First-principles data

With PBEsol on HSE06 geometries, we obtain for the O–vacancy complex (O_{N}–V_{Ga}) in alpha-gallium(III) nitride (charge 0, spin 1, about Cs symmetry, nucleus: Ga with 4 N at 1.87 to 1.99 Å, 3.3 Å from the atom with the most spin, mean of 2 alike) (remark: the ground state is unsure) a ⁶⁹Ga quadrupole coupling constant of -20.7 MHz and a net unpaired spin inside the atomic Voronoi polyhedron of 0.001 electrons. With PBEsol on HSE06 geometries, we obtain for the F–F complex (F_{O}–F_{i}) in IGZO (P2/m, monoclinic) (Ga and Zn ordered in rows, charge +2, spin 1, on the O site with 2 Ga and 2 Zn at a mean 1.99 Å, about C1 symmetry, nucleus: Ga with 5 O at 1.87 to 2.07 Å, 1.94 Å from the atom with the most spin) (remark: the defect's images may have set the spin's place) a ⁶⁹Ga quadrupole coupling constant of 13.6 MHz and a net unpaired spin inside the atomic Voronoi polyhedron of -0.004 electrons. Calculations on a Ga vacancy (V_{Ga}) in beta-gallia (C2/m, monoclinic) (charge -2, spin 1/2, on the Ga site with 4 O at a mean 1.84 Å, about Cs symmetry, nucleus: Ga with 4 O at 1.83 to 1.87 Å, 4.29 Å from the atom with the most spin) with r2SCAN on HSE06 geometries (remark: the state is in doubt) yield a ⁶⁹Ga quadrupole coupling constant of 15.0 MHz and a net unpaired spin inside the atomic Voronoi polyhedron of 0.000 electrons.